Calculated properties

[r²SCAN] KTaN₂ (R3): rigidity modulus = 21 GPa, elastic modulus = 51 GPa
[r2SCAN+rVV10] LaSiTe₃ (R-3): rigidity modulus = 11 GPa, elastic modulus = 29 GPa
[r²SCAN] ordered Sc₃In₀.₅Ga₀.₅ (Fm-3m): rigidity modulus = 44 GPa, elastic modulus = 109 GPa
[r²SCAN] ordered LiY₇Sn₀.₅Si₇.₅ (Pmm2): rigidity modulus = 57 GPa, elastic modulus = 137 GPa
[r²SCAN] Na8GdGa5Ge6O24(BH4)2 (P-4): rigidity modulus = 18 GPa, elastic modulus = 47 GPa
[r2SCAN+rVV10] InCrNbO₇ (P-3): rigidity modulus = 39 GPa, elastic modulus = 97 GPa
[r2SCAN+rVV10] NbSbO5 (Cc): rigidity modulus = 81 GPa, elastic modulus = 203 GPa
[r²SCAN] SrNb₃O₆ (P-6): rigidity modulus = 52 GPa, elastic modulus = 133 GPa
[r2SCAN+rVV10] ZnIn₂GeP₄ (I-42m): rigidity modulus = 41 GPa, elastic modulus = 105 GPa
[r²SCAN] LaAs₂P₃ (P2₁/m): rigidity modulus = 29 GPa, elastic modulus = 72 GPa
[r²SCAN] NaMnZnIn₁₄As₁₆ (C2): rigidity modulus = 26 GPa, elastic modulus = 67 GPa
[r²SCAN] Zr₂Ti₂C₃As (P6₃/mmc): rigidity modulus = 145 GPa, elastic modulus = 351 GPa